## FeRh$_2$Al$_8$(001) [No. 71], t$_{film}$ = 16.0 Å
r2SCAN+rVV10 results
remark: not the ground state
magnetic moment: 0.10 μ_B/atom